| crystal | symmetry | case | functional | remark | result |
|---|---|---|---|---|---|
| 4H-CSi | - | vanadium on the Si site adjacent to a Si vacancy defect, 4H polytype, charge -1, spin 1, on the hexagonal site of Si and the quasi-cubic site of Si, about Cs symmetry, nucleus: Si with 4 C at 1.83 to 1.91 Å, 3.68 Å from the atom with the most spin, mean of 2 alike | PBEsol on HSE06 geometries | the isotropic part lacks core polarization | A$_{iso}$(²⁹Si) 9.57 MHz; anisotropic ²⁹Si hyperfine constant b (A∥ = a + 2b) -0.58 MHz |
| Si(001) with an overlayer of Al$_{2}$O$_{3}$ | - | added P atom (bonded to 3 Si at 2.27 to 2.31 Å; 0.7 Å into the Si from the interface) at a Si dangling bond (backed by three Si) with P in place of the Si (charge 0; 0.7 Å into the Si from the interface) in a stack | DFT-HSE06 | one small model of the interface | IAO partial charge on P in the ground state -0.21 e |
| In-Zn-O in the amorphous phase (In:Zn at. ratio 1:2) | - | O atom (neighbours Zn at 1.99 Å (which has 3 O), Zn at 2.01 Å (4 O), In at 2.14 Å (5 O), In at 2.19 Å (6 O); 3.48 Å from the defect) at an O vacancy (charge +2; the missing O was bonded to 2 In and 1 Zn; nearest metals In at 2.1 Å, Zn at 2.2 Å, In at 2.3 Å, Zn at 2.6 Å and Zn at 3.2 Å) | HSE06 ΔSCF on r2SCAN geometries | not checked against measurements; a learned potential made the glass; without the cell's charged background, about 0.2 eV higher per unit of positive charge | O 1s binding energy relative to the average for oxygen in the defect-free film 0.41 eV |
| WN (tungsten nitride) | No. 221 | C$_\text{i}$ migration, the diffusing carbon pushes a host nitrogen atom off its site and takes its place along the way | r2SCAN + harmonic transition-state theory | not checked against measurements; a lower path may have been missed; reaching this path from the most stable site may cost more | base-10 logarithm of the diffusivity D (m²/s) at 100 °C -81.9; base-10 logarithm of the diffusivity D (m²/s) at 400 °C -47.6; base-10 logarithm of the diffusivity D (m²/s) at 800 °C -31.8; diffusion activation energy Q (from the slope of the Arrhenius plot at 400 °C) 5.69 eV; base-10 logarithm of the Arrhenius prefactor for diffusion in m²/s at 400 °C -5.0 |
| isolated Pb adatom on Al(100) | - | - | transition-state theory on RPBE with r2SCAN+rVV10's prefactor | the same calculation in r2SCAN+rVV10 missed its lab check on barriers | hopping rate per path in the easiest direction at 25 °C 26000 s⁻¹; hopping rate per path in the easiest direction at 100 °C 920000 s⁻¹; hopping rate per path in the easiest direction at 250 °C 5.5e+07 s⁻¹; hopping rate per path in the easiest direction at 400 °C 5.3e+08 s⁻¹ |
| an extra B atom in amorphous Ti35Al15N50 | - | mean over cells | r2SCAN on a learned potential's geometries | a learned potential made the glass; too high, as those sites weren't relaxed in DFT | median of E$_{site}$ − E$_{min}$ over the other sites 2.82 eV |
| m-O$_{2}$Zr | - | nearest-neighbor Al$_\text{Zr}$–C$_\text{O}$ pair, charge +2, spin 1/2, on the O site with 3 Zr at a mean 2.09 Å, about C1 symmetry, nucleus: O with 1 Al at 1.88 Å and 3 Zr at 2.19 to 2.30 Å, 2.72 Å from the atom with the most spin | r2SCAN on HSE06 geometries | the sign means little, as η is near 1 | nuclear quadrupole coupling constant of ¹⁷O 0.79 MHz |
| Ga-Zn-O in the amorphous phase (Ga:Zn at. ratio 2:1) | - | Zn atom (neighbours O at 1.94, 2.02 and 2.10 Å; H at 1.63 Å; nearest metal Ga at 2.86 Å; 1.63 Å from the defect) at an O vacancy holding two H (charge +2; as one H on metal and a hydroxyl; the missing O was bonded to 2 Ga and 2 Zn; nearest metals Ga at 1.9 Å, Zn at 1.9 Å, Ga at 2.4 Å, Zn at 2.5 Å and Zn at 3.3 Å) | DFT-r2SCAN | not checked against measurements; a learned potential made the glass; without the cell's charged background, about 0.2 eV higher per unit of positive charge; with the core hole its sign may differ | initial-state chemical shift of the Zn 1s binding energy from its mean in the defect-free film 0.87 eV; Zn 1s BE shift (initial state only, same atom, defective minus pristine) 0.51 eV |
| amorphous phase of InGaZnO$_{4}$ (3 K/ps quench) | - | O atom (neighbours Ga at 1.90 Å (which has 4 O), Zn at 1.96 Å (4 O), Ga at 1.97 Å (4 O), Zn at 2.12 Å (5 O); 3.67 Å from the defect) at interstitial H (charge -1; as H on metal; nearest metals Zn at 1.6 Å, Ga at 1.7 Å, Zn at 3.0 Å, Ga at 3.2 Å and In at 3.3 Å) | LAK ΔSCF on r2SCAN geometries | not checked against measurements; a learned potential made the glass; usually not the lowest form at this charge; without the cell's charged background, about 0.2 eV higher per unit of positive charge | O 1s binding energy relative to the average for oxygen in the defect-free film 0.16 eV |
| P_Si substituent at a Si dangling-bond site with three N back-bonds near the Si$_{3}$N$_{4}$/polar-GaN interfaces | - | Si$_{3}$N$_{4}$/GaN interface #2 (N-polar, (000$\bar{1}$)), 5.1 Å on the amorphous Si$_{3}$N$_{4}$ side | DFT-HSE06 | one site in one model; this method missed its lab check | isotropic P$\bar{3}$1 hyperfine coupling of the atom with the most spin at charge state +1 1639.3 MHz |
| gas-phase reaction VOCl$_{3}$ + H$_{2}$O$_{2}$ → VO(OOH)Cl$_{2}$ + HCl | - | - | PBE0-D3(BJ)//ωB97X-D3(BJ) | the same calculation in ωB97M-V missed its lab check on transition metals' reaction enthalpies | ΔH$_{r}$(T = 298 K) -3.4 kJ/mol |
| a Si dangling bond (backed by two Si and one O) with added OH near the interface of SiO2 on Si(001) | - | 1.3 Å into the Si from interface 1 | DFT-r2SCAN | one site in one model; the site was built around H, so may be tight; a lower structure may be missing; its depth differs with its charge; not checked against measurements | binding energy (positive if bound) relative to a free OH radical, charge 0 before and after 5.25 eV; OH binding energy (positive = bound), free-radical reference, Fermi level at the top of the Si valence band 5.24 eV; binding energy (positive if bound) relative to a free OH radical, Fermi level at mid-gap of Si 5.25 eV; passivation energy relative to a free OH radical (positive for binding), E$_{F}$ at the conduction-band edge of Si 5.25 eV |